Simulation summary

The (110) face of MgTiCuIn (#99) (10.7 Å film) was studied in hybrid DFT (HSE06), where its vacuum work function equals 4.01 eV.
The (010) face of ZrTaC2 (#59) (6.8 Å film) was studied in optB88-vdW (remark: doubtful), where its vacuum work function equals 3.49 eV.
The (110) face of Ta4WC5 (#139) (8.8 Å film) was studied in r2SCAN+SOC, where its vacuum work function equals 3.66 eV.
Within r2SCAN+SOC, the (11-20) face of BaCaAg2Zn2 (#164) (9.3 Å film) is found to have a vacuum work function of 2.99 eV.
The (0001) face of Mg4In3 (#176) (10.6 Å film) was studied in DFT (r2SCAN), where its vacuum work function equals 3.76 eV.
Within DFT (LDA), a (0001) surface slab of BaPb3 (about 14 Å thick) is found to have a vacuum work function of 3.43 eV.
Within DFT (r2SCAN), the (10-10) face of MnFeSi (#189) (5.5 Å film) is found to have a vacuum work function of 4.44 eV.
Within HSEsol, the (110) face of WCu4Al3 (#123) (9.7 Å film) is found to have a vacuum work function of 4.46 eV.
Within DFT-PBEsol, the (110) face of V3S4 (#12) (6.1 Å film) (remark: not the ground state) is found to have a vacuum work function of 4.93 eV.
The (100) face of CaPd2GeSi (#107) (4.2 Å film) was studied in DFT-PBEsol, where its vacuum work function equals 4.02 eV.
Within hybrid DFT (HSE06), a (100) surface slab of BaIn3Bi (about 7 Å thick, with Al for the outermost In) is found to have a vacuum work function of 3.37 eV.
The (100) face of AuSnBi2 (#59) (5.9 Å film) was studied in DFT-PBEsol, where its vacuum work function equals 4.27 eV.
Within DFT-PBEsol, the (100) face of AuCu5 (#65) (9.2 Å film) (remark: doubtful: the k-mesh, or the interpolation on it, may be too coarse) is found to have a vacuum work function of 4.71 eV.
Within HSE03, the (001) face of ScPtGe (#62) (11.1 Å film) is found to have a vacuum work function of 3.46 eV.
The (101) surface of Hf4MoGe3 (I4/mcm) (4.7 Å film) was studied in DFT (r2SCAN), where its vacuum work function equals 3.87 eV.
Within DFT-PBEsol, the (001) face of Ta2Sn (#139) (9.0 Å film) is found to have a vacuum work function of 4.13 eV.
A (11-20) film of BaAuGe (about 9 Å thick (on the ordered crystal's own axes)) was studied in DFT (r2SCAN), where its vacuum work function equals 3.18 eV.
Within HSE12s, the (100) face of MnNiCu2 (#139) (3.5 Å film) is found to have a vacuum work function of 3.87 eV.
Within DFT (LDA), the (100) surface of ZrTiCu (I4mm) (9.2 Å film) is found to have a vacuum work function of 3.86 eV.
The (001) face of AgAs2 (#14) (3.9 Å film) was studied in DFT (r2SCAN), where its vacuum work function equals 5.08 eV.
The (11-20) face of B3P2As (#156) (4.9 Å film) was studied in DFT (r2SCAN) (remark: doubtful), where its vacuum work function equals 5.84 eV.
Within rev-vdW-DF2, the (100) surface of Pd4Ge (Cmmm) (8.0 Å film) is found to have a vacuum work function of 4.86 eV.
A (100) surface slab of CoSn2 (about 13 Å thick, with Zr for the outermost Sn) was studied in hybrid DFT (HSE06), where its vacuum work function equals 3.00 eV.
The (111) face of Pd6Ag2B (#225) (4.6 Å film) was studied in r2SCAN+SOC, where its vacuum work function equals 4.89 eV.
Within DFT (r2SCAN), the (110) surface of CoCu3Al (I4mm) (7.5 Å film) is found to have a vacuum work function of 4.54 eV.
Within hybrid DFT (HSE06), a (001) surface slab of Sc2Zr2N3 (about 11 Å thick (on the ordered crystal's own axes), with Ti for the outermost Zr) (remark: doubtful) is found to have a vacuum work function of 3.26 eV.
Mg_P in a sheet of AgP2VS6 (1 in 4) was studied in DFT-PBEsol (remark: not the ground state; doubtful), where its vacuum work function equals 5.72 eV.
Within OFR2, a (100) surface slab of Fe4Pd4Ni5 (about 9 Å thick (on the ordered crystal's own axes)) is found to have a vacuum work function of 4.53 eV.
The (010) face of PbCdSn2Te4 (#12) (6.6 Å film) was studied in DFT-PBEsol, where its vacuum work function equals 4.38 eV.
The (100) face of SrIr2SnSb (#129) (8.8 Å film) was studied in DFT-PBEsol, where its vacuum work function equals 3.85 eV.
Within BEEF-vdW, the (110) face of IrRhAl2 (#225) (4.2 Å film) (remark: doubtful) is found to have a vacuum work function of 5.12 eV.
Within DFT-PBEsol, neutral V_Ge in a sheet of SrGe2As2 (35-atom cell) (remark: doubtful) is found to have a vacuum work function of 4.89 eV.